Crystal, Symmetry, Method, Density [g/cm³], Energy above competing phases [meV/atom], Cohesive energy [eV/atom], States at Fermi level [per eV per atom]
Ni₂GaO₄, #74, r2SCAN, 6.03, 26, 4.83, 0.22